At the DFT (PBEsol) level, tetragonal MoNb2Ge2 in #127 shows a density of states within about 0.4 eV of the Fermi level of 0.656 states/eV per atom, a shear modulus (Hill average) of 104.5 GPa, a Young's modulus (Hill average) of 267.4 GPa, an elastic constant C11 of 331.8 GPa, an elastic constant C12 of 154.1 GPa and an elastic constant C13 of 145.3 GPa. At the r2SCAN meta-GGA level, monoclinic Ni2PdPtGe4 in #6 shows a density of states within about 0.4 eV of the Fermi level of 0.322 states/eV per atom. According to HSE06+D3(BJ), an arsenic dopant on a sulfur site in trigonal Pt2TaSSe5 in #156 (1/4 substitution) has a density of states within about 0.4 eV of the Fermi level of 0.207 states/eV per atom. According to PBEsol+SOC, the (010) surface of orthorhombic GdSi (gadolinium monosilicide) in #62 (5.8 Å thick film) has a magnetic moment of 3.64 μB/atom. At the PBEsol+DMFT level, a neutral rhodium vacancy (12-fold site) in monoclinic Rh6MnTi5 in #10 (supercell of 24 atoms) shows a largest lasting moment of a d shell in the paramagnet of 3.773 μB and a largest instantaneous moment of a d shell of 3.893 μB. According to r2SCAN+D3(BJ), monoclinic Sn2HfS4Se2 in #12 has a volume of 24.0 Å³/atom. At the DFT-LDA level, orthorhombic Sn2Ni in #62 shows a volume of 19.1 Å³/atom. At the GAM level, the rhombohedral LaKSSe(11-20) surface in #160 (10.8 Å thick film) (remark: doubtful: it includes the strain energy of another functional's geometry) shows a surface energy of 0.57 J/m2. At the vdW-DF3-opt1 level, the (11-20) surface of HgZn2S2Se in R3m (5.9 Å film) shows an electron affinity of 4.37 eV. According to rMS-RPBEl, trigonal Pt2HfSSe5 in #156 has a computed widest gap near the Fermi level of 0.202 eV and a computed gap between filled and empty levels of 0.202 eV. At the DFT (PBEsol) level, Sc5IrIn4 in P4/mmm shows a computed band gap of 0.00 eV. According to r2SCAN+rVV10, a neutral oxygen vacancy (next to 1 Fe and 3 Ti) in triclinic FeTi2O5 (ferrous dititanate) in #2 (supercell of 32 atoms) has a net spin moment of the cell of 0.000 μB and a largest spin moment on one atom of 3.605 μB. According to PET-OMAD-S (machine-learned potential), Ta3Nb2Mo in Cmmm has a volume of 17.2 Å³/atom. According to r2SCAN meta-GGA, a titanium dopant on a scandium site in orthorhombic InScN2 in #26 (1/8 substitution) has a lattice constant a of 3.542 Å, a lattice constant b of 6.087 Å, a lattice constant c of 5.525 Å, a mean distance from the doped site to its 4 nearest neighbours of 1.949 Å and a change in volume per atom of -0.275 %. At the BLYP level, a (001) thin film of Al2Cu3Au2 (~13 Å thick, indexed on the ordered crystal's axes, outermost Al replaced by In) shows a density of states within about 0.2 eV of the Fermi level of 0.312 states/eV per atom. At the r2SCAN+SOC level, the tetragonal GaBa5(110) surface in #123 (8.8 Å thick film) (remark: doubtful: it includes the strain energy of another functional's geometry) shows a surface energy of 0.35 J/m2. At the DFT-LDA level, the trigonal Zn2MgSrGe2(11-20) surface in #164 (4.3 Å thick film) shows a work function of 3.78 eV. According to r2SCAN meta-GGA, a neutral S vacancy (next to 1 Be and 3 Zn) in Be2Zn3S3Se2 in R3m (40-atom cell) has a mean outward shift of the defect site's first shell of neighbours of -0.224 Å and a largest shift of a host atom of 0.369 Å. According to BEEF-vdW, monoclinic Mn6Ca3S2I16 in #8 (middle impurity pair) (remark: doubtful: it includes the strain energy of another functional's geometry) has an interaction energy of the pair (negative for attraction) of 0.004 eV. According to r2SCAN meta-GGA, triclinic Mg2Sn2Pb4Te7S in #1 has a volume of 31.5 Å³/atom. According to r2SCAN meta-GGA, a neutral platinum vacancy in tetragonal Al3NiPtRu in #99 (24 atoms per supercell, pure elements as reference) has a formation energy of 2.07 eV. At the HISS level, the orthorhombic CuSc3(010) surface in #71 (9.5 Å thick film) (remark: doubtful: it includes the strain energy of another functional's geometry) shows a surface energy of 1.22 J/m2. According to HSE06 hybrid DFT, the tetragonal RhCaSb2(100) surface in #129 (10.8 Å thick film) (remark: doubtful: it includes the strain energy of another functional's geometry) has a surface energy of 0.70 J/m2. At the DFT (PBEsol) level, the (11-20) surface of rhombohedral SrSnO3 (strontium tin oxide) in #167 (11.5 Å thick film) shows an electron affinity of 4.87 eV. According to MACE-MPA-0 (machine-learned potential), rhombohedral SnZnIrSr in #160 (remark: without LO-TO splitting) has a highest zone-center phonon of 176 cm-1. At the r2SCAN+rVV10 level, a neutral O interstitial in CuPbAsO4 in P-1 (28-atom cell) shows a computed widest gap near the Fermi level of 1.188 eV and a computed gap between filled and empty levels of 0.485 eV. According to PBEsol+DMFT, trigonal Cu5Ni2Co3 in #156 has a largest lasting moment of a d shell in the paramagnet of 0.944 μB and a largest instantaneous moment of a d shell of 1.650 μB. At the HSE06 hybrid DFT level, Ru3WNi2Cu2Al8 in Fmmm (remark: doubtful: it includes the strain energy of another functional's geometry) shows a formation energy of -0.52 eV/atom. At the r2SCAN meta-GGA level, the orthorhombic Al2GaCa(001) surface in #62 (11.3 Å thick film) shows a mean distance to the nearest neighbour of 2.685 Å, a distance between the film's outermost nuclei of 9.467 Å and a shortest distance between two atoms of 2.510 Å. At the r2SCAN+rVV10 level, the orthorhombic AlCu5Ni6(001) surface in #71 (16.0 Å thick film) shows a density of states within about 0.2 eV of the Fermi level of 0.841 states/eV per atom. According to DFT (PBEsol), rhombohedral Al4PdNi3 in #146 has a volume of 12.6 Å³/atom. According to HSE06+D3, monoclinic Al2Se5 in #9 has a volume of 25.9 Å³/atom.